DFT results

## (101) surface of α-cristobalite SiO2 with a single-silanol density of 4.9 nm⁻², C atom (in C2H8AlHfO3; bonded to 3 H and Al; one of 2 alike) of the adsorbed product of the step Hf-O-H* + AlMe3 → Hf-O-AlMe2* + CH4 (earlier: HfCl4 binds at O-H and loses Cl as HCl, then H2O replaces the grafted group's Cl with OH, releasing HCl (three times)), surface coverage 0.61 nm⁻²
HSE06 ΔSCF on r2SCAN+rVV10 geometries results
remark: its lab check passed, but had no case like this; the product may have lower forms
C 1s core-electron binding energy (CEBE) from the adsorbate-free substrate's vacuum level on a scale anchored to one measured line: 289.04 eV